Relaxed structures from a DFT study of an N vacancy near the interface of Si3N4 on the polar faces of Al0.25Ga0.75N

They can include metastable forms and reference structures, such as a clean host or a free molecule. Learned potentials proposed many of the starting structures, and made any amorphous part.

A periodic cell (Al20Ga55H21N145Si50, charge -2, net moment 1 μB), relaxed in r2SCAN:
291
Lattice="11.4786 0 0 -0.4415 11.4701 0 -0.3003 -0.2072 23.7841" pbc="T T T"
H 7.261 10.352 0.002
N 10.213 1.245 0.475
N 0.06 6.667 0.515
N 9.182 4.47 0.657
N 7.005 2.016 0.771
N 3.852 2.753 0.832
N 0.764 3.559 0.831
N 6.102 5.065 0.767
N 2.138 8.929 0.825
N 10.575 9.716 0.802
N 4.333 11.11 0.774
N 1.653 0.448 0.934
N 3.114 5.834 0.934
N 8.312 7.411 0.888
N 5.251 8.071 0.898
N 7.481 10.457 0.984
Ga 8.755 2.542 1.232
Al 0.421 1.713 1.344
Ga 10.153 7.887 1.309
Al 9.261 11.001 1.295
Ga 6.559 0.315 1.424
Ga 3.378 0.925 1.422
Ga 5.704 3.221 1.392
Ga 10.96 4.911 1.388
Ga 7.848 5.615 1.44
Al 4.772 6.298 1.446
Ga 1.799 7.076 1.359
Al 0.849 10.217 1.395
Ga 2.589 4.126 1.451
Ga 6.998 8.667 1.524
Ga 3.912 9.362 1.482
N 8.793 2.537 3.242
N 9.232 10.954 3.214
N 0.365 1.77 3.259
N 10.968 4.861 3.303
N 10.105 7.857 3.274
N 0.867 10.089 3.306
N 6.534 0.224 3.366
N 3.498 0.97 3.371
N 5.667 3.338 3.35
N 2.581 4.073 3.397
N 7.826 5.568 3.361
N 4.826 6.345 3.366
N 1.74 7.127 3.359
N 6.949 8.631 3.434
N 3.9 9.335 3.408
Ga 1.69 0.458 3.907
Ga 10.1 1.258 3.926
Ga 7.005 2.031 3.93
Ga 9.205 4.303 3.945
Al 3.043 5.843 3.919
Ga 10.549 9.663 3.916
Ga 3.907 2.767 3.979
Ga 0.806 3.532 3.958
Al 6.091 5.071 3.967
Ga -0.032 6.622 3.979
Ga 8.336 7.361 3.969
Al 5.219 8.094 4.004
Al 2.139 8.868 3.984
Ga 7.463 10.449 3.962
Ga 4.349 11.158 4.025
N 2.994 5.843 5.844
N 1.693 0.455 5.88
N 10.095 1.221 5.881
N 6.982 1.954 5.9
N 3.893 2.747 5.922
N 0.773 3.539 5.914
N 9.25 4.298 5.897
N 6.102 5.041 5.851
N -0.031 6.554 5.934
N 8.329 7.359 5.907
N 5.187 8.131 5.884
N 2.161 8.849 5.886
N 10.534 9.647 5.87
N 7.418 10.454 5.916
N 4.366 11.125 5.978
Al 6.543 0.208 6.529
Ga 8.76 2.49 6.505
Ga 5.665 3.254 6.53
Ga 2.566 4.046 6.516
Al 10.98 4.796 6.515
Ga 7.87 5.553 6.492
Ga 4.77 6.318 6.509
Al 1.717 7.094 6.487
Ga 10.109 7.869 6.525
Ga 6.972 8.642 6.503
Al 3.886 9.363 6.518
Ga 0.826 10.141 6.543
Ga 9.209 10.911 6.538
Ga 3.448 0.959 6.559
Ga 0.381 1.729 6.551
N 6.525 0.196 8.433
N 8.749 2.472 8.447
N 10.983 4.766 8.411
N 7.812 5.527 8.428
N 1.717 7.083 8.378
N 6.93 8.607 8.449
N 3.905 9.313 8.409
N 3.409 0.982 8.523
N 0.408 1.673 8.522
N 5.618 3.264 8.489
N 2.604 3.986 8.477
N 4.816 6.299 8.468
N 10.094 7.889 8.468
N 0.832 10.171 8.516
N 9.202 10.89 8.492
Ga 9.187 4.278 9.017
Al 6.091 5.011 9.045
Ga -0.051 6.579 9.017
Ga 8.301 7.335 9.006
Al 5.203 8.073 9.024
Ga 10.08 1.206 9.114
Ga 6.972 1.978 9.09
Al 3.887 2.733 9.103
Ga 0.835 3.485 9.123
Ga 3.009 5.793 9.081
Ga 2.134 8.846 9.122
Ga 7.419 10.39 9.089
Ga 4.298 11.116 9.065
Al 1.705 0.426 9.17
Ga 10.548 9.669 9.197
N 9.175 4.251 10.938
N 6.103 4.969 10.936
N -0.033 6.595 10.938
N 8.32 7.333 10.914
N 5.176 8.061 10.908
N 3.888 2.728 11.001
N 2.947 5.806 11.026
N 4.246 11.021 11.004
N 1.667 0.405 11.087
N 10.061 1.244 11.061
N 7.026 1.949 11.062
N 0.81 3.443 11.118
N 2.149 8.787 11.097
N 7.414 10.379 11.054
N 10.536 9.71 11.22
Ga 10.952 4.806 11.493
Ga 4.762 6.244 11.548
Ga 6.957 8.558 11.542
Ga 6.446 0.139 11.592
Al 8.779 2.519 11.59
Ga 5.653 3.194 11.63
Ga 7.846 5.56 11.561
Ga 10.077 7.855 11.59
Al 3.9 9.244 11.608
Ga 3.446 0.931 11.714
Al 0.344 1.657 11.663
Al 1.655 7.037 11.661
Ga 2.584 4.02 11.778
Ga 9.119 10.978 11.789
Ga 0.898 10.086 11.931
H 0.274 1.43 13.241
H 3.623 1.059 13.287
N 6.081 0.004 13.425
N 8.967 2.843 13.398
N 10.783 5.089 13.405
N 4.955 6.089 13.448
N 6.931 8.202 13.41
N 8.045 5.657 13.475
N 1.378 7.094 13.518
N 9.954 7.704 13.476
N 3.988 8.692 13.555
N 5.556 3.114 13.73
N 2.923 4.229 13.653
N 9.025 -0.073 13.848
H -0.041 4.413 13.844
H 6.525 3.377 13.946
Si 9.144 4.47 13.926
N 1.384 9.77 13.928
Si -0.226 6.718 14.046
Si 8.334 7.309 13.959
Si 5.431 7.601 14.035
H 4.197 9.616 13.969
Si 4.52 4.628 14.199
Si 2.299 8.318 14.333
H 0.455 2.502 14.391
Si 5.611 1.325 14.479
H 9.277 10.888 14.451
Si 6.942 11.163 14.489
Si 8.873 1.653 14.629
N 0.535 3.311 15.019
Si 2.146 3.841 15.12
N 7.261 1.353 15.16
Si 0.695 10.471 15.298
N 1.432 0.64 15.589
N 9.2 4.223 15.593
N 8.373 7.722 15.646
N 3.327 2.669 15.697
N 5.645 7.65 15.744
N 4.647 0.443 15.779
N -0.409 6.576 15.757
N 6.557 10.142 15.772
N 10.101 1.731 15.853
N 4.682 4.797 15.923
N 10.468 10.542 15.863
N 2.781 8.008 15.996
Si 10.612 3.353 16.065
Si 2.975 1.113 16.194
H 9.023 5.014 16.196
N 1.946 5.202 16.244
Si 7.021 8.556 16.269
Si -0.173 0.66 16.495
Si 9.834 7.53 16.536
Si 4.327 7.935 16.725
Si 4.505 3.307 16.811
N 1.075 9.725 16.837
Si 5.254 10.85 16.783
H 6.44 2.081 16.91
Si 3.439 5.376 17.044
Si 0.484 5.694 16.974
Si 10.885 9.461 17.233
N 4.187 9.577 17.38
N 11.05 4.184 17.482
Si 2.453 9.118 17.505
N 5.698 2.374 17.554
H 6.815 6.137 17.703
N 2.657 1.297 17.865
N 9.423 6.524 17.879
N 4.042 6.704 17.932
N 6.852 0.124 18.009
N 3.502 3.991 18.044
N 7.133 8.806 17.979
N 0.026 0.712 18.145
H 1.809 0.766 18.133
N 0.621 6.86 18.334
Si 7.967 6.103 18.619
Si 7.438 10.412 18.709
Si 2.684 2.726 18.803
Si 10.045 3.958 18.922
Si 5.95 1.318 18.984
Si 10.594 6.64 19.143
N 9.558 2.325 19.165
N 8.363 4.553 19.199
Si 10.378 0.838 19.349
N 2.101 8.889 19.269
N 9.027 10.778 19.335
H 8.615 2.323 19.534
Si 10.356 9.545 19.509
Si 6.542 8.191 19.55
Si 4.275 6.338 19.653
N 5.027 -0.005 19.829
N 1.321 3.069 19.839
Si 1.593 7.307 19.798
N 10.966 5.103 19.875
N 3.84 2.357 19.998
N 5.428 4.978 20.014
N 9.968 7.949 20.046
N 2.56 5.899 20.094
N 7.565 6.958 20.089
N 4.928 7.979 20.09
N 6.442 2.568 20.189
N 6.688 9.812 20.154
Si 7.102 4.179 20.273
N 2.193 0.366 20.427
Si 1.132 4.698 20.447
Si 1.768 10.121 20.532
Si 4.921 3.429 20.605
Si 3.818 0.801 20.663
Si 4.839 9.801 20.658
N 0.052 9.935 20.774
Si 1.15 1.633 20.925
N 11.015 0.984 21.087
Si 8.793 7.511 21.252
H -0.281 10.765 21.271
N 0.725 7.399 21.407
H 0.235 8.306 21.404
N 3.214 9.917 21.564
Si 7.328 10.175 21.746
N 8.392 0.374 21.997
N 7.359 4.412 22.02
N 0.786 4.871 22.161
N 9.58 6.121 22.166
N 8.299 8.851 22.15
H 7.58 0.902 22.336
N 4.134 0.997 22.343
N 4.539 3.7 22.265
N 5.602 10.208 22.258
Si 9.839 1.323 22.4
N 1.705 2.353 22.405
N 10.122 3.112 22.383
H 5.468 6.197 22.404
Si -0.141 6.289 22.476
Si 8.976 4.492 22.664
Si 5.781 4.808 22.8
Si 4.114 10.879 22.813
Si 3.451 2.461 22.894
Si 0.393 3.4 22.889
H 1.914 8.702 23.587
H 10.218 9.485 23.561
H 7.961 7.342 23.658
H 4.975 7.913 23.661

A periodic cell (Al20Ga55H21N145Si50, charge -1), relaxed in r2SCAN:
291
Lattice="11.4786 0 0 -0.4415 11.4701 0 -0.3003 -0.2072 23.7841" pbc="T T T"
H 7.262 10.353 0.004
N 10.208 1.249 0.485
N 0.054 6.663 0.527
N 9.184 4.466 0.665
N 7.007 2.016 0.78
N 3.854 2.752 0.834
N 0.765 3.559 0.834
N 6.103 5.065 0.77
N 2.138 8.928 0.827
N 10.574 9.716 0.805
N 4.334 11.111 0.776
N 1.651 0.448 0.937
N 3.112 5.834 0.937
N 8.313 7.407 0.894
N 5.252 8.072 0.9
N 7.481 10.455 0.986
Ga 8.756 2.542 1.232
Al 0.421 1.714 1.347
Ga 10.151 7.889 1.31
Al 9.259 11 1.298
Ga 6.558 0.312 1.422
Ga 3.378 0.925 1.419
Ga 5.704 3.222 1.391
Ga 2.592 4.125 1.45
Ga 10.962 4.907 1.388
Ga 7.846 5.612 1.441
Al 4.772 6.299 1.446
Ga 1.799 7.077 1.361
Al 0.849 10.217 1.395
Ga 6.998 8.666 1.523
Ga 3.912 9.362 1.481
N 8.796 2.535 3.242
N 9.231 10.953 3.217
N 0.364 1.771 3.261
N 5.668 3.337 3.35
N 10.968 4.862 3.302
N 10.105 7.857 3.274
N 0.864 10.091 3.307
N 6.535 0.223 3.365
N 3.497 0.969 3.369
N 2.581 4.072 3.396
N 7.828 5.566 3.362
N 4.827 6.345 3.365
N 1.738 7.127 3.359
N 6.952 8.629 3.433
N 3.9 9.336 3.408
Ga 1.69 0.458 3.906
Ga 10.101 1.256 3.929
Ga 7.003 2.03 3.926
Ga 9.206 4.302 3.944
Al 3.043 5.843 3.918
Ga 10.549 9.663 3.915
Ga 3.907 2.767 3.977
Ga 0.808 3.533 3.956
Al 6.09 5.071 3.966
Ga -0.032 6.624 3.982
Ga 8.335 7.36 3.969
Al 5.219 8.094 4.003
Al 2.138 8.869 3.984
Ga 7.461 10.448 3.961
Ga 4.349 11.158 4.024
N 6.102 5.041 5.849
N 2.993 5.844 5.841
N 1.689 0.456 5.877
N 10.092 1.222 5.878
N 6.984 1.955 5.893
N 3.892 2.748 5.917
N 0.771 3.542 5.908
N 9.248 4.296 5.892
N -0.036 6.557 5.932
N 8.33 7.359 5.904
N 5.187 8.13 5.882
N 2.158 8.851 5.884
N 10.53 9.649 5.865
N 7.418 10.453 5.91
N 4.365 11.127 5.973
Al 6.543 0.208 6.528
Ga 0.378 1.731 6.548
Ga 8.758 2.489 6.508
Ga 5.665 3.254 6.529
Ga 2.565 4.046 6.514
Al 10.978 4.797 6.514
Ga 7.868 5.553 6.49
Ga 4.769 6.318 6.509
Al 1.715 7.094 6.487
Ga 10.107 7.873 6.53
Ga 6.971 8.643 6.504
Al 3.885 9.363 6.516
Ga 0.822 10.14 6.542
Ga 9.206 10.911 6.539
Ga 3.447 0.96 6.555
N 6.526 0.196 8.427
N 8.749 2.47 8.443
N 10.98 4.768 8.406
N 7.814 5.528 8.422
N 1.714 7.082 8.375
N 6.93 8.608 8.444
N 3.903 9.313 8.403
N 3.408 0.982 8.512
N 0.403 1.676 8.51
N 5.62 3.262 8.482
N 2.602 3.985 8.47
N 4.816 6.297 8.463
N 10.092 7.894 8.468
N 0.824 10.169 8.509
N 9.198 10.891 8.484
Ga 9.186 4.277 9.018
Al 6.091 5.009 9.044
Ga -0.054 6.581 9.019
Ga 8.3 7.335 9.008
Al 5.202 8.073 9.021
Ga 10.077 1.202 9.124
Ga 6.972 1.975 9.096
Al 3.887 2.732 9.101
Ga 0.832 3.486 9.121
Ga 3.007 5.793 9.08
Ga 2.133 8.847 9.116
Ga 7.419 10.393 9.1
Ga 4.298 11.118 9.065
Al 1.7 0.427 9.157
Ga 10.537 9.678 9.21
N 9.173 4.251 10.933
N 6.102 4.966 10.933
N -0.038 6.597 10.936
N 8.318 7.333 10.913
N 5.173 8.059 10.902
N 3.886 2.727 10.997
N 2.946 5.805 11.021
N 7.409 10.379 11.049
N 4.241 11.023 10.995
N 1.656 0.403 11.063
N 10.062 1.241 11.056
N 7.025 1.948 11.061
N 0.808 3.445 11.109
N 2.145 8.788 11.088
N 10.521 9.717 11.22
Ga 10.947 4.805 11.494
Ga 4.761 6.242 11.546
Ga 6.954 8.563 11.537
Ga 6.444 0.137 11.608
Al 8.783 2.513 11.595
Ga 5.652 3.189 11.634
Ga 7.846 5.558 11.562
Ga 10.074 7.862 11.59
Al 3.899 9.248 11.601
Ga 3.434 0.926 11.711
Al 0.339 1.655 11.653
Al 1.653 7.036 11.655
Ga 2.583 4.017 11.777
Ga 0.887 10.09 11.894
Ga 9.093 10.997 11.884
H 0.299 1.43 13.233
H 3.522 1.039 13.276
N 6.031 -0.013 13.43
N 8.993 2.849 13.392
N 10.785 5.094 13.404
N 4.955 6.086 13.445
N 6.93 8.201 13.404
N 8.051 5.661 13.473
N 1.379 7.095 13.514
N 9.959 7.713 13.478
N 3.989 8.689 13.548
N 5.557 3.112 13.731
N 2.921 4.23 13.652
N 8.978 -0.042 13.752
H -0.039 4.419 13.841
H 6.528 3.378 13.946
Si 9.143 4.466 13.929
N 1.395 9.769 13.909
Si -0.225 6.718 14.041
Si 8.335 7.314 13.951
Si 5.432 7.598 14.029
H 4.205 9.618 13.951
Si 4.521 4.624 14.197
Si 2.311 8.311 14.322
H 0.45 2.516 14.372
Si 6.97 11.153 14.428
Si 5.654 1.318 14.49
Si 8.903 1.573 14.547
N 0.533 3.31 15.02
Si 2.144 3.843 15.119
N 7.283 1.343 15.15
Si 0.761 10.475 15.28
H 9.694 10.468 15.262
N 1.445 0.637 15.605
N 9.194 4.229 15.597
N 8.378 7.743 15.64
N 3.326 2.679 15.703
N 5.644 7.651 15.74
N 4.659 0.457 15.787
N 10.113 1.71 15.828
N -0.411 6.576 15.755
N 6.569 10.15 15.752
N 4.682 4.803 15.923
N 10.502 10.534 15.886
N 2.776 8.024 15.996
Si 10.595 3.347 16.053
Si 3.004 1.123 16.2
H 9.034 5.023 16.198
N 1.945 5.205 16.246
Si 7.015 8.568 16.259
Si -0.134 0.721 16.507
Si 9.824 7.509 16.532
Si 4.328 7.94 16.722
Si 4.514 3.315 16.813
N 1.068 9.739 16.832
Si 5.275 10.857 16.766
H 6.45 2.089 16.907
Si 3.439 5.378 17.043
Si 0.48 5.688 16.971
Si -0.562 9.396 17.285
N 4.191 9.586 17.373
N 11.044 4.177 17.475
Si 2.461 9.13 17.501
N 5.708 2.382 17.554
H 6.807 6.133 17.704
N 2.672 1.3 17.869
N 9.415 6.525 17.883
N 4.038 6.71 17.93
N 6.862 0.126 18.009
N 3.506 3.996 18.048
N 7.13 8.808 17.974
N 0.034 0.698 18.15
H 1.852 0.745 18.153
N 0.608 6.873 18.33
Si 7.958 6.097 18.621
Si 7.438 10.41 18.708
Si 2.686 2.732 18.807
Si 10.046 3.954 18.917
Si 5.958 1.318 18.979
Si 10.587 6.636 19.146
N 9.562 2.32 19.161
N 8.364 4.55 19.204
N 2.092 8.897 19.264
N 9.036 10.77 19.331
Si 10.381 0.834 19.353
H 8.614 2.316 19.516
Si 6.539 8.191 19.546
Si 10.352 9.539 19.542
Si 4.273 6.341 19.65
N 5.031 -0.001 19.829
N 1.317 3.069 19.838
Si 1.588 7.312 19.798
N 10.967 5.102 19.872
N 3.83 2.365 20.013
N 5.427 4.981 20.019
N 2.553 5.903 20.089
N 7.561 6.957 20.09
N 9.965 7.942 20.057
N 4.926 7.983 20.088
N 6.439 2.568 20.192
N 6.693 9.811 20.154
Si 7.102 4.176 20.277
N 2.194 0.367 20.428
Si 1.131 4.699 20.447
Si 1.77 10.124 20.537
Si 4.92 3.432 20.608
Si 3.821 0.805 20.663
Si 4.84 9.803 20.656
N 0.053 9.937 20.789
Si 1.153 1.636 20.927
N 11.017 0.984 21.092
Si 8.785 7.506 21.258
H -0.277 10.771 21.284
N 0.723 7.401 21.417
H 0.235 8.307 21.419
N 3.215 9.917 21.566
Si 7.327 10.171 21.749
N 8.394 0.371 21.998
N 7.359 4.409 22.025
N 0.784 4.872 22.163
N 9.578 6.117 22.173
N 8.299 8.848 22.157
H 7.578 0.903 22.321
N 4.134 0.997 22.346
N 4.542 3.701 22.27
N 5.603 10.207 22.259
Si 9.835 1.325 22.399
N 1.705 2.353 22.409
N 10.121 3.111 22.389
H 5.472 6.202 22.412
Si -0.144 6.287 22.479
Si 8.975 4.489 22.668
Si 5.781 4.81 22.801
Si 4.115 10.88 22.812
Si 3.454 2.462 22.893
Si 0.395 3.4 22.891
H 1.915 8.7 23.589
H 10.213 9.482 23.564
H 7.963 7.338 23.664
H 4.977 7.914 23.663

A periodic cell (Al20Ga55H21N145Si50, net moment 1 μB), relaxed in r2SCAN:
291
Lattice="11.4786 0 0 -0.4415 11.4701 0 -0.3003 -0.2072 23.7841" pbc="T T T"
H 7.25 10.344 0.013
N 10.207 1.229 0.471
N 0.053 6.646 0.535
N 9.183 4.442 0.665
N 7.003 2.001 0.773
N 3.849 2.74 0.829
N 0.761 3.541 0.836
N 6.104 5.049 0.757
N 2.137 8.917 0.834
N 10.573 9.701 0.811
N 4.327 11.105 0.785
N 1.648 0.436 0.93
N 3.11 5.822 0.93
N 8.313 7.393 0.903
N 5.252 8.061 0.902
N 7.477 10.443 0.993
Ga 8.749 2.526 1.24
Ga 10.15 7.878 1.324
Al 9.257 10.985 1.303
Ga 6.555 0.302 1.434
Ga 3.37 0.916 1.431
Al 0.417 1.696 1.353
Ga 5.703 3.21 1.394
Ga 10.959 4.89 1.397
Ga 7.844 5.596 1.443
Al 4.771 6.287 1.443
Ga 1.802 7.066 1.371
Al 0.849 10.207 1.404
Ga 2.591 4.117 1.454
Ga 6.996 8.652 1.534
Ga 3.912 9.351 1.491
N 8.794 2.529 3.244
N 9.23 10.948 3.22
N 0.362 1.764 3.264
N 10.967 4.856 3.307
N 10.105 7.852 3.283
N 0.864 10.088 3.313
N 6.534 0.219 3.373
N 3.494 0.966 3.376
N 5.667 3.332 3.35
N 2.58 4.068 3.398
N 7.828 5.559 3.362
N 4.827 6.339 3.364
N 1.738 7.121 3.364
N 6.951 8.623 3.441
N 3.9 9.332 3.414
Ga 1.687 0.454 3.918
Ga 10.1 1.251 3.936
Ga 7.002 2.026 3.935
Al 3.044 5.839 3.924
Ga 10.549 9.66 3.923
Ga 3.907 2.764 3.984
Ga 0.807 3.527 3.962
Ga 9.204 4.297 3.95
Al 6.089 5.067 3.97
Ga -0.031 6.619 3.989
Ga 8.335 7.354 3.975
Al 5.219 8.088 4.009
Al 2.138 8.866 3.991
Ga 7.46 10.443 3.968
Ga 4.347 11.154 4.031
N 2.994 5.846 5.846
N 1.689 0.46 5.887
N 10.092 1.227 5.885
N 6.985 1.959 5.9
N 3.893 2.751 5.923
N 0.771 3.545 5.914
N 9.248 4.3 5.897
N 6.103 5.043 5.853
N -0.035 6.56 5.938
N 8.331 7.361 5.91
N 5.188 8.132 5.887
N 2.159 8.853 5.891
N 10.53 9.653 5.873
N 7.419 10.456 5.916
N 4.366 11.13 5.98
Al 6.544 0.212 6.533
Ga 8.759 2.495 6.515
Ga 5.666 3.258 6.534
Ga 2.565 4.05 6.52
Al 10.978 4.801 6.52
Ga 7.869 5.556 6.496
Ga 4.771 6.321 6.514
Al 1.716 7.097 6.491
Ga 10.108 7.877 6.533
Ga 6.972 8.646 6.507
Al 3.887 9.367 6.521
Ga 0.823 10.144 6.548
Ga 9.206 10.916 6.544
Ga 3.449 0.964 6.561
Ga 0.378 1.736 6.556
N 6.527 0.207 8.433
N 10.981 4.781 8.414
N 7.816 5.541 8.43
N 1.716 7.091 8.381
N 6.933 8.62 8.449
N 3.907 9.323 8.409
N 3.41 0.992 8.52
N 0.404 1.69 8.522
N 8.75 2.486 8.454
N 5.622 3.273 8.49
N 2.602 3.996 8.478
N 4.818 6.307 8.47
N 10.094 7.906 8.474
N 0.829 10.181 8.517
N 9.2 10.906 8.49
Ga 9.188 4.294 9.027
Al 6.095 5.021 9.048
Ga -0.052 6.594 9.022
Ga 8.302 7.349 9.011
Al 5.207 8.083 9.025
Ga 10.077 1.217 9.129
Ga 6.973 1.986 9.099
Al 3.888 2.744 9.102
Ga 0.832 3.502 9.127
Ga 3.011 5.804 9.083
Ga 2.138 8.855 9.114
Ga 7.42 10.404 9.101
Ga 4.3 11.128 9.067
Al 1.703 0.441 9.162
Ga 10.54 9.693 9.206
N 9.177 4.282 10.948
N 6.108 4.982 10.942
N -0.035 6.622 10.945
N 8.321 7.358 10.921
N 5.181 8.072 10.91
N 3.887 2.743 11
N 2.951 5.822 11.028
N 4.243 11.038 11.002
N 1.661 0.427 11.077
N 10.061 1.269 11.065
N 7.026 1.964 11.069
N 0.806 3.472 11.123
N 2.153 8.8 11.089
N 7.412 10.398 11.053
N 10.526 9.743 11.221
Ga 10.95 4.837 11.508
Ga 6.958 8.586 11.543
Ga 6.446 0.153 11.61
Al 8.78 2.543 11.595
Ga 5.653 3.205 11.63
Ga 7.846 5.588 11.568
Ga 4.766 6.257 11.55
Ga 10.078 7.89 11.585
Al 3.906 9.261 11.602
Ga 3.442 0.945 11.713
Al 0.339 1.681 11.654
Al 1.658 7.051 11.658
Ga 2.588 4.035 11.774
Ga 0.898 10.104 11.87
Ga 9.093 11.023 11.876
H 0.278 1.478 13.238
H 3.565 1.074 13.284
N 6.024 -0.01 13.435
N 8.967 2.901 13.399
N 10.781 5.157 13.434
N 6.939 8.246 13.424
N 8.056 5.721 13.486
N 4.973 6.096 13.453
N 1.391 7.105 13.526
N 9.968 7.778 13.483
N 4.012 8.687 13.558
N 8.961 -0.001 13.75
N 5.553 3.119 13.733
N 2.933 4.247 13.652
H 6.526 3.372 13.95
H -0.032 4.486 13.851
Si 9.136 4.519 13.933
N 1.459 9.767 13.888
Si 8.353 7.372 13.956
Si 5.449 7.608 14.035
H 4.222 9.622 13.952
Si -0.222 6.791 14.056
Si 4.534 4.633 14.198
H 0.438 2.577 14.316
Si 2.344 8.311 14.319
Si 6.96 11.168 14.436
Si 5.626 1.323 14.479
Si 8.86 1.613 14.528
N 0.537 3.336 15.008
Si 2.149 3.87 15.109
H 9.738 10.376 15.114
N 7.257 1.362 15.159
Si 0.802 10.453 15.239
N 1.443 0.647 15.516
N 9.199 4.291 15.604
N 3.312 2.69 15.708
N 8.407 7.825 15.659
N 10.546 10.527 15.72
N 4.635 0.452 15.792
N 10.087 1.774 15.812
N -0.384 6.736 15.804
N 5.652 7.653 15.754
N 6.56 10.168 15.768
N 4.686 4.799 15.931
Si 10.605 3.41 16.028
N 2.775 8.049 16.012
Si 2.981 1.13 16.168
H 9.057 5.094 16.198
N 1.946 5.239 16.232
Si -0.156 0.729 16.293
Si 7.004 8.59 16.275
Si 9.811 7.584 16.593
Si 4.333 7.941 16.74
Si 4.507 3.309 16.818
Si 5.259 10.857 16.775
H 6.414 2.059 16.898
N 1.099 9.827 16.857
Si 3.44 5.38 17.04
Si 0.502 5.752 16.979
N 4.2 9.581 17.404
N 11.063 4.231 17.452
Si 2.459 9.136 17.51
Si -0.511 9.938 17.489
N 5.689 2.357 17.562
H 6.835 6.111 17.683
N 2.577 1.334 17.823
N 9.427 6.568 17.912
N 4.034 6.704 17.939
N 6.879 0.119 18.031
N -0.172 0.261 17.96
N 3.484 3.993 18.042
N 7.109 8.787 17.994
H 2.011 0.61 18.242
N 0.628 6.853 18.373
H 8.796 2.186 18.459
Si 7.964 6.07 18.625
Si 7.402 10.37 18.744
Si 2.663 2.737 18.799
Si 10.084 3.941 18.903
Si 5.95 1.293 18.993
N 9.653 2.259 19.004
N 8.382 4.5 19.162
Si 10.61 6.611 19.174
Si 10.353 0.739 19.337
N 2.067 8.893 19.284
N 8.997 10.697 19.437
Si 6.519 8.151 19.567
Si 4.278 6.3 19.656
Si 10.295 9.476 19.718
N 5.004 -0.03 19.82
N 1.284 3.046 19.821
Si 1.605 7.29 19.822
N 10.965 5.067 19.887
N 3.804 2.344 19.998
N 5.437 4.942 19.996
N 2.561 5.87 20.106
N 7.557 6.918 20.092
N 4.909 7.944 20.111
N 9.97 7.879 20.118
N 6.419 2.524 20.194
N 6.657 9.772 20.176
Si 7.129 4.098 20.261
N 2.165 0.338 20.389
Si 1.135 4.68 20.463
Si 4.912 3.406 20.595
Si 1.76 10.094 20.574
Si 3.8 0.783 20.654
Si 4.82 9.774 20.672
Si 1.146 1.623 20.922
N 0.038 9.91 20.902
N 10.998 0.983 21.024
Si 8.759 7.443 21.293
N 0.738 7.364 21.435
H -0.264 10.763 21.375
H 0.261 8.271 21.47
N 3.197 9.898 21.586
Si 7.306 10.141 21.766
N 8.381 0.337 22.006
N 7.367 4.364 22.007
N 0.779 4.842 22.172
N 9.574 6.077 22.186
N 8.282 8.812 22.154
N 4.107 0.975 22.333
N 4.534 3.68 22.256
N 5.583 10.189 22.27
H 7.572 0.868 22.351
Si 9.814 1.304 22.391
N 1.691 2.326 22.399
N 10.119 3.078 22.375
H 5.492 6.173 22.387
Si -0.142 6.258 22.503
Si 8.971 4.45 22.674
Si 5.785 4.782 22.788
Si 4.102 10.869 22.828
Si 3.449 2.445 22.894
Si 0.386 3.372 22.899
H 1.916 8.688 23.597
H 10.223 9.467 23.57
H 7.959 7.328 23.675
H 4.976 7.908 23.665
